DFT results

- Mo₂Ni (Fm3̄m): DFT (PBEsol) D(E) averaged from about 0.2 eV below to about 0.2 eV above EF 1.276 states/eV per atom